{"formula": "monoclinic hafnium dioxide", "case": "Wᵢ defect, charge +3, spin 1/2, about C1 symmetry, nucleus: O with 1 W at 2.05 Å and 3 Hf at 2.17 to 2.19 Å, 2.05 Å from the atom with the most spin", "xc": "hybrid DFT (HSE06)", "remark": "the sign means little, as η is near 1", "¹⁷O quadrupole coupling constant [MHz]": 3.04, "EFG asymmetry parameter η": 0.99}
{"formula": "α-quartz SiO2", "sg": "P3221", "case": "B on Si's site next to interstitial F, charge -1, spin 1/2, about C1 symmetry, nucleus: O with 2 Si at 1.66 to 1.84 Å, part of the defect and with the most spin", "xc": "DD-PBE0 on HSE06 geometries", "remark": "the sign means little, as η is near 1", "¹⁷O quadrupole coupling constant [MHz]": -8.23}